- elemental silicon-I, defect pair of an Au substitutional and a N substitutional, charge 0, spin 1, about C3v symmetry, nucleus: Si with 4 Si at 2.35 to 2.36 Å, 7.7 Å from the atom with the most spin, mean of 6 alike: DFT-HSE06 (remark: the ground state is unsure; the isotropic part lacks core polarization) isotropic HFCC of ²⁹Si -3.85 MHz, anisotropic part b of the silicon-29 hyperfine interaction (where A∥ = a + 2b) -1.05 MHz